DFT results

Calculations on Sc8In2AlGa [Imm2] (+1.5% biaxial strain in the (100) plane) with PBEsol yield a volume of 21.7 Å³/atom. With LDA, we obtain for Sc6MgZnN2 [R32] (remark: doubtful: the average over energy may be far from the value at the Fermi level itself, and can even change the other way) a density of states within about 0.2 eV of the Fermi level of 1.018 states/eV per atom. Measurements on GaAs0.75Sb0.25 (alloy, F-43m) find a band gap of 1.08 eV (film, 300 K, photoemission). With r2SCAN, we obtain for Ga₄SbAs₃ [No. 186] (using the Ga₄SbP₃ cell parameters) a computed smallest direct gap of 0.817 eV. Calculations on Au₂Sn₃Pb [No. 132] with r2SCAN yield a formation energy of -0.03 eV/atom.